Simulation summary

CaFe2O4-type BaLa₂O₄ by a fit to the RPA's screening (on r2SCAN's bands) => inverse range of the screening 1.36 Å⁻¹
Sc3Hf3N5 (C2/m) by r2SCAN => phonon-limited resistivity at 300 K along the best direction in r2SCAN 18.66 μΩ cm
O₄VZr (C2/m) by r2SCAN+U => formation energy -3.10 eV per atom
chalcopyrite AlCuSe₂ by r2SCAN => bulk modulus 72 GPa [experiment: bulk modulus 84 GPa (chalcopyrite)]
CoHf₂In (C2/m) by Ziman's formula (on r2SCAN's electron-phonon coupling, with PBEsol's spin-orbit correction) => rise of the phonon-limited resistivity with temperature at 300 K in r2SCAN, with any correction for spin-orbit coupling 0.348 % per K
Cd₂HgS₂Se (Cmc2₁) by Boltzmann equation in r2SCAN+rVV10 => share of the lattice thermal conductivity that is tunnelling between modes in r2SCAN with dispersion forces at 300 K 10.74 %, ratio of the best direction's lattice thermal conductivity to the worst's at 300 K by the Boltzmann equation in r2SCAN 1.35, lattice thermal conductivity in its worst direction at 300 K by the Boltzmann equation in r2SCAN 0.85 W/(m K), mean width of the phonons, as a share of their frequency, in r2SCAN with dispersion forces at 300 K 3.6 %, mean lattice thermal conductivity at 300 K by the Boltzmann equation in r2SCAN 0.98 W/(m K)
Al₄Co₅Fe (P4/mmm) by r2SCAN => volume 11.4 Å³ per atom
Al₄Ga₂O₉ (P3̄c1) by r2SCAN => electronic permittivity by r2SCAN 3.35
ScNi4As2 (P42/mnm), (210) surface, no spin by r2SCAN => surface energy 1.59 J/m²
orthorhombic Bi₂S₃ by r2SCAN+rVV10 => density 6.81 g/cm³, energy above competing phases -83 meV/atom, cohesive energy 3.32 eV/atom [experiment: density 6.8 g/cm³ (bismuthinite), cohesive energy 2.8889 eV per atom (298.15 K, enthalpy of atomisation at 298 K)]
antifluorite Mg₂Si by HSE06 => lattice thermal conductivity in its best direction at 300 K by the Boltzmann equation in HSE06 11.65 W/(m K)
Sr4SnN4 (P-1) by r2SCAN+rVV10 => lattice thermal conductivity in its best direction at 300 K by the Boltzmann equation in r2SCAN 3.42 W/(m K)
Se₄SiZn₂ (I4̄), temperature: 600, bands: hse06, carriers: holes, doping: 19 by perturbation theory (r2SCAN) => electronic permittivity, as AMSET was given it 6.6
BaHg₂Tl₂ (P4₂/mnm) by r2SCAN+rVV10 => shear modulus 13 GPa, Young's modulus 34 GPa
MgSb₂Te₄ (R3̄m) by r2SCAN+rVV10 => density 5.92 g/cm³, energy above competing phases 14 meV/atom, cohesive energy 2.86 eV/atom
BiCdHSr(1 1 3) surface (P4/nmm) by r2SCAN+rVV10 => surface energy 0.68 J/m²